Ba2SeBr2 (R-3m) | r2SCAN+rVV10 | hole mass (in the ab plane): 2.8 m_e | hole mass (along c): 9.8 m_e
trigonal PuAg2Ba3O9 (P-3m1) | r2SCAN meta-GGA | magnetic moment: 0.00 μB/atom
calcite-type InBO3 (R-3c) | r2SCAN meta-GGA | electron density of states mass: 0.46 m_e | effective density of conduction states at 300 K: 7.8e+18 per cm³ | distance to the next conduction band: 3.39 eV | hole mass: 1.8 m_e | hole density of states mass: 6.5 m_e | effective density of valence states at 300 K: 4.2e+20 per cm³
NiVSe2 (P21/c) | r2SCAN+rVV10 | energy above hull: 97 meV/atom | cohesive energy: 4.45 eV/atom | density: 6.10 g/cm³
monoclinic ZnHf2Si (P2_1/m) | r2SCAN meta-GGA | mean Bader charge (Hf): 1.41 e | mean Bader charge (Zn): -1.19 e | mean Bader charge (Si): -1.62 e
monoclinic UPbRb2Te4 (P2/m) | r2SCAN+rVV10 | energy above hull: 0.0 meV/atom | cohesive energy: 3.65 eV/atom | density: 6.03 g/cm³ | formation energy with spin-orbit coupling: -1.021 eV/atom
monoclinic InIr2Ti6 (C2/m) | r2SCAN meta-GGA | permittivity at 633 nm (ε1): 1.8 | permittivity at 633 nm (ε2): 26
triclinic AlLaO3 (P-1) | r2SCAN + SOC | valence spin splitting: 0.00 meV | valence spin splitting coefficient α: 0.00 eV Å | conduction spin splitting: 0.00 meV | conduction spin splitting coefficient α: 0.00 eV Å
orthorhombic Ga6Ti5 (Immm) | r2SCAN meta-GGA | plasma frequency: 2.01 eV | rms Fermi velocity: 2.18 ×10⁵ m/s | resistivity times mean free path: 28.8 ×10⁻¹⁶ Ω m² | lowest plasma frequency: 1.62 eV | highest plasma frequency: 2.55 eV | resistivity times mean free path along best axis: 17.5 ×10⁻¹⁶ Ω m²
monoclinic HfGd2O5 (C2/c) | r2SCAN meta-GGA | Neel temperature: 3.6 K | mean field temperature: 6.3 K | Curie Weiss temperature: -8.1 K | magnon bandwidth: 0.53 meV | fastest magnon speed: 0.22 km/s | slowest magnon speed: 0.07 km/s
tetragonal Bi4TiZr (I422) | r2SCAN+rVV10 | states at Fermi level with spin-orbit coupling: 0.49 per eV per atom
perovskite-type Ta2CuO6 (Pmmm) | r2SCAN+U | nearest neighbours (Ta–O): 1.92 Å | nearest neighbours (Cu–O): 1.97 Å
orthorhombic Sn3GaTi12 (Pmmm) | r2SCAN meta-GGA | states at Fermi level with spin-orbit coupling: 0.82 per eV per atom
TiRhPdZn (I-4m2) | r2SCAN meta-GGA | mean interband ε2 from 800 to 2500 nm: 28
AgCd2AlTe4 (I-42m) | r2SCAN + SOC | r2SCAN gap with the coupling: 1.25 eV
In3(BF4)2 (R-3m) | r2SCAN meta-GGA | absorption of a small sphere in water (400 to 700 nm): 20 μm²/μm³ | absorption of a small sphere in water (700 to 1350 nm): 7.9 μm²/μm³